BaPbTeO6 (P-6c2) by DFT-r2SCAN -> ρ 6.30 g cm⁻³, energy relative to competing phases -28 meV per atom, cohesive energy of the solid 4.33 eV/atom
triclinic ZrSeCl (P-1) by r2SCAN+rVV10 -> ρ 4.57 g cm⁻³, energy relative to competing phases 83 meV per atom, cohesive energy of the solid 5.08 eV/atom, density of states at the Fermi level 0.54 per eV per atom
hexagonal scandium cobalt silicide Sc2Co3Si (P63/mmc) by DFT-r2SCAN -> ρ 5.90 g cm⁻³, energy relative to competing phases 15 meV per atom, cohesive energy of the solid 5.00 eV/atom, density of states at the Fermi level 0.68 per eV per atom
cubic intermetallic NiGa (P213) by r2SCAN+rVV10 -> ρ 8.81 g cm⁻³, energy relative to competing phases -1 meV per atom, cohesive energy of the solid 4.38 eV/atom, density of states at the Fermi level 0.34 per eV per atom
trigonal LuMoO4(IO3) (P3) by r2SCAN+D4 -> ρ 4.51 g cm⁻³, energy relative to competing phases 70 meV per atom
orthorhombic RaBaFeWO6 (Cccm) by r2SCAN+U -> ρ 8.32 g cm⁻³
MnVO3 (Cc) by DFT-r2SCAN -> ρ 5.07 g cm⁻³, energy relative to competing phases 37 meV per atom, cohesive energy of the solid 5.64 eV/atom
trigonal cesium thorium iodide Cs2ThI6 (P-3m1) by DFT-PBE -> ρ 4.44 g cm⁻³, energy relative to competing phases -54 meV per atom, cohesive energy of the solid 3.17 eV/atom